Simulation summary

CaB6 in Pm-3m, no. 221, neutral point defect B(i), calculated in a cell of 56 atoms by DFT-PBEsol -> computed HOMO-LUMO gap 0.000 eV
Hf2Zr2SnS10 in P-3m1, no. 164, neutral point defect Sn(Zr), calculated in a cell of 45 atoms by PBE+D3(BJ) -> computed HOMO-LUMO gap 0.332 eV
trigonal Te, neutral point defect F(i), calculated in a cell of 27 atoms by rev-vdW-DF2 -> computed HOMO-LUMO gap 0.000 eV
TeSe5 in P1, no. 1, point defect Sb(Se) (site 1 of 5), Sb doping level: 20% by rSCAN -> computed HOMO-LUMO gap 0.000 eV
Ga3PAs2 in P3m1, no. 156, neutral point defect P(Ga) (site 3 of 6), calculated in a cell of 36 atoms by DFT-HSE06 (remark: doubtful: the step to a band edge, which was taken from another method's bands, may not hold here) -> computed HOMO-LUMO gap 0.338 eV
Sn3S2Se in P-3m1, neutral S-on-Se antisite, 24-atom cell by DFT (LDA) (remark: doubtful: the k-points may have missed a band edge, or a crossing of bands) -> computed HOMO-LUMO gap 0.094 eV
alpha-VSO5 in P4/n, neutral H interstitial, 28-atom cell by DFT-HSE06 -> computed HOMO-LUMO gap 2.663 eV, M_tot per cell 5 Bohr magnetons, largest on-site spin moment 1.853 Bohr magnetons
YSc2AlN4 in Pmmm, no. 47, point defect S(N) (next to 2 Al and 4 Sc), on 1 of 16 sublattice sites by WC -> computed HOMO-LUMO gap 0.000 eV
In3SbS2Se4 in Cm, no. 8, point defect As(Se) (site 4 of 4), As doping level: 25% by PBE+D3(BJ) -> computed HOMO-LUMO gap 0.000 eV
Zn2PBr in R3m, no. 160, point defect As(P), ε_biaxial = +1%, strain plane (0001) in the ordered-cell basis, doping level 1/7 by PBEsol+D3(BJ) -> computed HOMO-LUMO gap 0.000 eV
Hg2SeTe in R3m, no. 160, point defect Cu(Hg) (next to 3 Se and 1 Te), on 1 of 14 sublattice sites by DFT-PBE -> computed HOMO-LUMO gap 0.000 eV
In2GaN3 in P3m1, no. 156, neutral point defect V(In) (site 3 of 4), calculated in a cell of 36 atoms by DFT-PBE -> computed HOMO-LUMO gap 0.000 eV
InGa3Te2Se2 in P3m1, no. 156, neutral point defect Ga(Se) (site 2 of 2), calculated in a cell of 32 atoms by PBE+D4 (remark: doubtful: the moment doesn't fit the electron count, so bands are partly filled on this k-mesh) -> computed HOMO-LUMO gap 0.000 eV
dolomite-type BaB2TiO6, vanadium at the Ti position, on 1 of 4 sublattice sites by PBE+U -> computed HOMO-LUMO gap 1.860 eV
Sn3STe2 in P-3m1, Na substituting for Sn (next to 6 Te), 1 in 12 by DFT-PBE -> computed HOMO-LUMO gap 0.000 eV
Na2PdC2 in P-3m1, no. 164, point defect B(C), on 1 of 12 sublattice sites by PBE0 -> computed HOMO-LUMO gap 0.000 eV